Q: What does HSE06-D3(BJ)//r²SCAN+rVV10 give for the reaction O-H* + acetone → O-(acetone·H)* on methylated amorphous SiO2 (a model of SiOCH), with 2.8 Si-CH3 and 1.4 OH per nm² (1.45 nm² cell) (remark: not checked against measurements; one patch of a glass that a learned potential made; the slab may have a lower form)?
A: The ΔE, separated reactants → adsorbed products is -0.49 eV.

Task: estimate the PBE0-D3(BJ)//ωB97X-D3(BJ) result for the electron-induced heterolysis MoCl5(OH) → MoCl5⁺ + OH⁻ in the gas phase (remark: not checked against measurements).
Answer: 0 K thermochemical threshold energy 9.45 eV

Q: What does optB88-vdW//rev-vdW-DF2 give for SiHN(C(CH3)(NCH(CH3)2))(CH(CH3)2)* decomposition to SiH* and iPr-amd* on NiSi(111) with Ni/Si termination (iPr-amd: N,N'-diisopropylacetamidinate) (remark: not checked against measurements; the surface itself rearranges)?
A: The ΔrE for separately adsorbed species is -0.76 eV.

Q: What does optB88-vdW//rev-vdW-DF2 give for the breakup of surface-bound NH2N into surface-bound NH2 and N fragments on (10-11)-oriented, N-terminated epsilon-phase TaN (remark: not checked against measurements)?
A: The ΔrE for separately adsorbed species is -2.29 eV.

Task: estimate the r²SCAN+rVV10 result for Nd-substituted GaN in the layered hexagonal phase, kept flat, with Nd at 33.3% cation-site occupancy (relaxed lattice parameters and positions (zero stress), one Ga32Nd16N48 SQS, no configurational averaging) (remark: not checked against measurements).
Answer: ΔE relative to wurtzite 300.5 meV per formula unit

Task: estimate the PBEsol on r²SCAN+rVV10 geometries result for a free-standing (112) slab of tetragonal (P42/nmc) HfO2 with 8 cation layers (indexed in a 3.6 × 3.6 × 5.2 Å basis, double-sided H2O adsorption, 1 per side per 36 Å² cell) (remark: not checked against measurements; it may have no barrier to the lower form; only metastable).
Answer: relative energy ΔE taking the bulk m-phase (P21/c) and isolated H2O at 0 K as zero 310.8 meV per cation

Task: estimate the HSE06 ΔSCF on r²SCAN geometries result for an In atom (with a share of the trapped electrons; neighbours O at 2.08, 2.09 and 2.18 Å; nearest metal Ga at 2.60 Å; 2.91 Å from the defect) at interstitial H (charge -1; as a hydroxyl; nearest metals Zn at 2.3 Å, In at 2.6 Å, Zn at 2.9 Å, In at 2.9 Å and Ga at 2.9 Å) in a-InGaZnO4 (low density, 5.53 g/cc) (remark: not checked against measurements; a learned potential made the glass; metals trap two of the electrons, and in HSE06 such forms are almost never as stable as charge +1; without the cell's charged background, about 0.2 eV higher per unit of positive charge).
Answer: ΔBE(In 3d) relative to the In mean in the defect-free film -0.29 eV

Task: estimate the ωB97X-D3(BJ) result for the reactant complex of the gas-phase ligand exchange Ru(Me-amd)2(CO)2 + Al(CH3)3 → Ru(Me-amd)(CH3)(CO)2 + Al(Me-amd)(CH3)2 (singlet; Me-amd: N,N'-dimethylacetamidinate).
Answer: r(Al–N) for the bond made in the reaction 2.05 Å and Al–N Mayer BO (bond made in the reaction) 0.40

Task: estimate the r²SCAN with HSE06 band edges result for Ta_i in wurtzite gallium nitride in P63mc (remark: a lower state may be missing; spin-orbit coupling matters here, and is left out; less sure for a partly filled d or f shell; an unsure finite-size correction; the host's gap may be too narrow; the guest may have taken a host atom's site).
Answer: (2+/3+) charge transition level above the VBM 2.32 eV and (2+/3+) charge transition level below the CBM 0.89 eV

Q: What does PBEsol + Boltzmann transport give for fcc Rh(111) with one adsorbed S atom per cell (100 Å² surface cell) (remark: the same calculation in r2SCAN missed its lab check)?
A: The non-specularity 1 − p of electron scattering (0 if specular) is 0.781, the (ρ_film − ρ0)·t/2 for a thick film with two identical surfaces is 4.08 μΩ cm nm, the diffuse scattering cross section per defect is 15.8 Å² and the ρt (defective) − ρt (clean), scaled to an areal defect density of 1 nm⁻² is 0.83 μΩ cm nm.

Q: What does rev-vdW-DF2 give for N2O on the bare iridium (111) surface (not dissociated, surface concentration 0.98E14 cm-2) (remark: the same calculation in r2SCAN+rVV10 missed its lab check; at best metastable, as a reacted form is lower in r2SCAN+rVV10)?
A: The Ead (negative values indicate attraction to the surface) is -0.48 eV.

Q: What does rev-vdW-DF2 give for Ru(CH2CHCH2)2 on Ru(0001) (remark: this method missed its lab check)?
A: The E_form (ref. Ru(s), CH4(g), H2(g)) is 4.78 eV.

Q: What does LAK ΔSCF on r²SCAN geometries give for the metal atom (of those within 4 Å) whose 1s level changes most at interstitial H (charge +1) in amorphous In-Ga-Zn oxide (In:Ga:Zn = 1:2:1) (remark: not checked against measurements; a learned potential made the glass; without the cell's charged background, about 0.2 eV higher per unit of positive charge; some sites include a lasting rearrangement of the glass)?
A: The site-averaged Ga 2p CLS (5 Ga sites, site BE minus mean Ga BE in the defect-free film) is 0.16 eV, the Ga 2p XPS binding-energy shift from the element's average in the defect-free film (lowest of 5 sites occupied by Ga) is -0.23 eV, the Ga 2p core-level binding energy shift relative to the Ga average in the defect-free film (maximum over 5 sites where the atom is Ga) is 0.86 eV, the site-averaged In 3d CLS (5 In sites, site BE minus mean In BE in the defect-free film) is 0.26 eV, the In 3d XPS binding-energy shift from the element's average in the defect-free film (lowest of 5 sites occupied by In) is 0.08 eV and the In 3d core-level binding energy shift relative to the In average in the defect-free film (maximum over 5 sites where the atom is In) is 0.44 eV.

Q: What does r²SCAN+rVV10//rev-vdW-DF2 give for WH on W(110) (remark: the same calculation in rev-vdW-DF2 missed its lab check)?
A: The formation energy from bulk W and gaseous H2 is 0.83 eV.

Q: What does DFT-r2SCAN give for the N_O-V_O associate in monoclinic zirconia (charge +1, on the O site with 3 Zr at 2.05 to 2.16 Å and the O site with 4 Zr at 2.15 to 2.27 Å, atom: Zr with 5 O at 2.06 to 2.27 Å and 1 N at 2.08 Å, 2.1 Å from the defect)?
A: The net Bader charge on Zr in the ground state is 2.56 e and the Zr Bader charge variation ΔQ with respect to the perfect lattice is -0.10 e.

Q: What does ωB97M-V//ωB97X-D3(BJ) give for the gas-phase ligand exchange SiH2I2 + SiH2Cl2 → SiHClI2 + SiH3Cl (remark: not checked against measurements)?
A: The reaction enthalpy ΔHr (298 K) is 5.9 kJ/mol, the reaction free energy ΔG at 100 °C and 1 bar is 5.9 kJ/mol, the reaction free energy ΔG at 200 °C and 1 bar is 6.0 kJ/mol, the reaction free energy ΔG at 300 °C and 1 bar is 6.1 kJ/mol and the reaction free energy ΔG at 400 °C and 1 bar is 6.3 kJ/mol.

Task: estimate the rev-vdW-DF2//r²SCAN+rVV10 result for the reaction [C5H14NSi]* + Hf(NMe2)4 → NMe2* + [C5H14NSi]Hf(NMe2)3* (Hf(NMe2)4 = tetrakis(dimethylamido)hafnium) at a full inhibitor layer of (dimethylamino)trimethylsilane (bound by SiMe3(NMe2) → SiC5H14N* + ½ H2; 1.8 per nm²) on bare Pt(111) slab (supercell area of 1.67 nm²) (remark: not checked against measurements).
Answer: apparent activation energy relative to the separated reactants 1.13 eV, ΔE‡ (from the adsorbed state) 1.75 eV and ΔE, separated reactants → adsorbed products 0.49 eV

Task: estimate the scalar-relativistic r²SCAN result for a single gas-phase pair of neutral Mg and Sn atoms (lowest state found, φ defined by V(r) = (Z_1Z_2e²/4πε_0r)φ(r)) (remark: not checked against measurements).
Answer: screening function at r = 0.2 Å 0.248, screening function at r = 0.25 Å 0.191, screening function at r = 0.3 Å 0.152, screening function at r = 0.35 Å 0.123, screening function at r = 0.4 Å 0.100 and screening function at r = 0.45 Å 0.0811

Q: What does r²SCAN+rVV10 give for a perovskite cell of 4 SrTiO3 units with 1 of its titanium atoms replaced by cerium (stress-free, space group P1, pseudocubic axes a ≤ b ≤ c) (remark: not checked against measurements)?
A: The unit cell parameter a is 3.973 Å, the unit-cell edge length b is 3.974 Å, the unit-cell dimension c is 4.104 Å, the volume per formula unit is 64.81 Å^3, the average bond angle at anions shared by neighboring octahedra is 161.3 ° and the greatest deviation of any interaxial angle from 90° is 0.2 °.

Task: estimate the r²SCAN-D4//ωB97X-D3(BJ) result for the dissociative (e,2e) ionization of gas-phase CF3CHFCF3 to CF3⁺ and neutral CF3CHF (parent molecule: 1,1,1,2,3,3,3-heptafluoropropane).
Answer: 0 K thermochemical threshold energy 12.72 eV

Q: What does ωB97M-V//ωB97X-D3(BJ) give for gaseous SiMe2(OiPr) (name: isopropoxodimethylsilicon) (remark: not checked against measurements)?
A: The vertical IP is 6.93 eV, the adiabatic ionization energy (AIE) is 5.68 eV, the E(neutral) − E(anion) with both at the neutral equilibrium geometry is 0.36 eV, the EA (adiabatic) is 1.07 eV and the VDE (anion) is 1.68 eV.

Q: What does RPBE//rev-vdW-DF2 give for the reaction Mo(N(CH3)2)* + H* → Mo* + HN(CH3)2* on Si-terminated tetragonal MoSi2(112) (remark: the saddle is only one stage's, and another may be higher; DFT didn't follow the whole path)?
A: The activation energy relative to the separately adsorbed reactants is 1.25 eV.

Task: estimate the unimolecular rate theory on ωB97M(2)//PBE0-D3(BJ) result for gaseous CH3CH(CH3)NCH2 (10 Pa in 100 Pa N2) (remark: the same calculation in ωB97M-V missed its lab check on main-group rates; faster routes may be missing).
Answer: log10 of an upper bound on the total one-step unimolecular decomposition rate in s⁻¹ at 100 °C -23.9, log10 of an upper bound on the total one-step unimolecular decomposition rate in s⁻¹ at 200 °C -14.7, log10 of an upper bound on the total one-step unimolecular decomposition rate in s⁻¹ at 300 °C -8.7, log10 of an upper bound on the total one-step unimolecular decomposition rate in s⁻¹ at 400 °C -4.4 and temperature giving an upper bound of 0.01 s⁻¹ on the total first-order rate constant for one-step unimolecular decomposition 475 °C

Task: estimate the r²SCAN+rVV10 + transition-state theory with a kT/h prefactor result for an O vacancy near the interface of HfO2/SiO2 on Si(001) (0.7 Å into the amorphous SiO2 from interface 1, the upper (001) face of Si against SiO2, total charge 0, reaction: Si-Si + HF → Si-F + H-Si) (remark: one path at one site in one model; an end point may not be fully relaxed; not checked against measurements).
Answer: decadic logarithm of the ZPVE-corrected rate constant of the reverse reaction in s⁻¹ at 125 °C -20.7 and decadic logarithm of the ZPVE-corrected rate constant of the reverse reaction in s⁻¹ at 400 °C -6.7